Calculated properties

Q: What does RPBE give for O2Ti [Pbcn] (lattice parameters set to SnO2 values)?
A: The calculated smallest direct gap is 2.209 eV.
In the lab, unstrained O2Ti (anatase, I41/amd) shows a smallest direct gap of 3.5 eV.